Simulation summary

When SnSi7C2Ge6 in R3m, rhombohedral is calculated with PET-OMat-S (machine-learned potential) (remark: without LO-TO splitting), the highest Γ-point phonon frequency is 722 cm⁻¹.
We ran r2SCAN+D3(BJ) on monoclinic carbon tetrabromide in C2/c, monoclinic (remark: without LO-TO splitting) and found that its highest Γ-point phonon frequency is 651 cm⁻¹.
We ran PET-MAD-S 1.6 (machine-learned potential) on Hg2MgSSe2 in P-3m1, trigonal (remark: without LO-TO splitting) and found that its highest Γ-point phonon frequency is 248 cm⁻¹.
We ran r2SCAN on NaBeAs in P63/mmc (+2% biaxial strain in the (10-10) plane, other dimensions held) (remark: without LO-TO splitting) and found that its highest Γ-point phonon frequency is 566 cm⁻¹.
When W2MoSi2 in P4/mbm, tetragonal is calculated with HSE06 (remark: without LO-TO splitting), the highest Γ-point phonon frequency is 508 cm⁻¹.
We ran r2SCAN on an atomically thin sheet of TiSSe (remark: without LO-TO splitting) and found that its highest Γ-point phonon frequency is 369 cm⁻¹.
We ran PBEsol on BeCdSnO4 in I-4, tetragonal (remark: without LO-TO splitting) and found that its highest Γ-point phonon frequency is 763 cm⁻¹.
We ran PET-OMAD-S (machine-learned potential) on Cd2SnHg3Te6 in Cm, monoclinic (remark: without LO-TO splitting) and found that its highest Γ-point phonon frequency is 125 cm⁻¹.
When Ta2WCo5 in Pmmm is calculated with SevenNet-0 (machine-learned potential) (remark: without LO-TO splitting), the highest Γ-point phonon frequency is 201 cm⁻¹.
We ran PET-OMat-S (machine-learned potential) on Cu3Ag in Pmmn (remark: without LO-TO splitting) and found that its highest Γ-point phonon frequency is 217 cm⁻¹.
We ran SevenNet-0 (machine-learned potential) on Pd6NiAl2 in Fmmm, orthorhombic (remark: doubtful: it relaxed to a cell whose proportions differ from the given one's by over 8%; without LO-TO splitting) and found that its highest Γ-point phonon frequency is 280 cm⁻¹.
We ran PET-OMat-S (machine-learned potential) on Ir2NiSi2 in P3m1 (remark: without LO-TO splitting) and found that its highest Γ-point phonon frequency is 389 cm⁻¹.